Be substituting for Ta in amorphous Ta40W35Si25, mean of the per-site values; RPBE on r²SCAN geometries (remark: not checked against measurements; a learned potential made the glass; only 2 sites gave a value; sites were chosen for an easy hop of the host's atom); binding energy to a neighbouring Ta vacancy (positive if they attract) -0.13 eV; barrier to hop into a neighbouring Ta vacancy 0.23 eV; activation energy of the vacancy hop relative to Ta's own (barrier difference less binding) -0.47 eV
the reaction 5 Ti(CH3)Cl3(g) + 27 SiHCl3(g) → Ti5Si3(s) + 24 SiCl4(g) + 11 H2(g) + 5 CH4(g); r²SCAN+rVV10//rev-vdW-DF2 (remark: this method missed its lab check, putting depositions too far uphill); electronic reaction energy -2.68 eV; reaction free energy with each gas at 1 bar (200 °C) -3.86 eV; reaction free energy with each gas at 1 bar (300 °C) -4.09 eV; reaction free energy with each gas at 1 bar (400 °C) -4.33 eV
freestanding (110)-oriented rutile TiO2 (P42/mnm) film 6 cation layers thick, (2×1) surface supercell, unpassivated, 2 Nd_Ti + 1 V_O per 38 Å², dopants in the central layers; r²SCAN+rVV10 (remark: not checked against measurements; the k-mesh can miss a band edge; 4f levels left out); ionisation energy (face with the higher vacuum level) 7.87 eV; ionisation energy (face with the lower vacuum level) 7.42 eV; electron affinity (face with the higher vacuum level) 5.66 eV; electron affinity (face with the lower vacuum level) 5.20 eV; calculated band gap (counting any surface states) 2.22 eV
adsorbate-free W (110) facet, C atom (bonded to 3 H and C) of intact adsorbed BuSH, coverage = 0.88/nm2; PBEsol ΔSCF on r²SCAN+rVV10 geometries (remark: not checked against measurements; at best metastable, as a reacted form is lower; the hole is probably overscreened in this small cell); core-level C 1s binding-energy shift (relative to C bonded to 3 H and C in gaseous BuSH, after adding the adsorbate-free surface's work function) -0.87 eV
α-quartz SiO2 (P3221), N_O-H_i associate, net magnetization 1 μB (q = +1), 0 μB (q = 0); HISS (remark: such barriers missed their lab check, and real ones can be far lower); classical capture barrier from the configuration-coordinate curves (hole capture at charge 0) 0.04 eV; Marcus capture barrier (hole capture at charge 0) 0.03 eV
cerium-doped wurtzite ZnO (2.08% of the cation sites) with 2.08% compensating cation vacancies, zero stress, single Zn46CeO48 SQS, monodomain state; GGA-PBEsol (remark: not checked against measurements); piezoelectric constant e33 1.28 C/m²; piezoelectric constant e31 -0.50 C/m²; piezoelectric constant e15 -0.40 C/m²; piezoelectric constant e31,f of a clamped film -1.11 C/m²
clean (0001) surface of β-Si3N4, Si atom (bonded to 2 H and 2 N, and to N of the surface) of intact adsorbed SiH2(NHtBu)2, coverage = 0.67/nm2; PBEsol ΔSCF on r²SCAN+rVV10 geometries (remark: not checked against measurements; the surface is metastable, as it has a lower form; partly dissociated, with a bond stretched by over 18%; at best metastable, as a reacted form is lower); core-level Si 2p3/2 binding-energy shift (relative to Si bonded to 2 H and 2 N in gaseous SiH2(NHtBu)2) 0.39 eV
Si(110) slab with H atoms on the remaining surface sites, band of the antisymmetric C-H stretch of CH3 bonded to Si (2 modes per cell) at the reacting site after the step Ga(CH3)3(g) → Ga(CH3)2* + CH3* (at two bonded surface atoms (bare Si and bare Si)), cell area 1.3 nm²; r²SCAN+rVV10 (remark: the product may have lower forms); mean length of the stretching bonds 1.093 Å; Cartesian force constant between the bond's two atoms (along the bond) 30.2 eV/Å²
HfN (Fm-3m), I_i, minimum-energy configuration, I_N plus kicked-out N, I coordination 6 Hf + 12 N, off-lattice host N; r²SCAN (remark: rough, from a coarse k-mesh); relaxation volume 37.9 Å³
monoclinic HfO2 (P21/c), Mg on Hf's site next to a vacancy of O, on the O site with 3 Hf neighbours at a mean 2.08 Å, net spin 0 μB at charge 0 and 1 μB at charge -1, in a metastable form at charge 0; DD-r²SCAN; transition level above valence band (0/-1) 4.82 eV; transition level below conduction band (0/-1) 1.76 eV
Cl_O in amorphous Ga-Zn oxide (Ga:Zn = 1:5), at the oxygen site bound to gallium at 1.80 and 1.82 Å and to zinc at 1.96 Å before defect formation; HSE06 (relaxed in HSE06) (remark: a learned potential made the glass; not checked against measurements; one site in one model; includes a lasting rearrangement of the glass); Fermi level, counted upwards from the conduction band minimum, at which the ion takes two electrons and parts into a neutral O vacancy and a distant ion (charge +1) 0.46 eV
interfacial diffusion of Cl at the Mo(110)/TaN(0001) coincidence interface with N-terminated WC-type TaN, 15:14 supercell match, relative rotation 0.4°, with the strain (1.4% and -0.7%) applied to TaN; GGA-PBEsol (remark: the same calculation in r2SCAN missed its lab check; an idealized interface); segregation energy from its most stable site in bulk Mo (negative if bound) -1.01 eV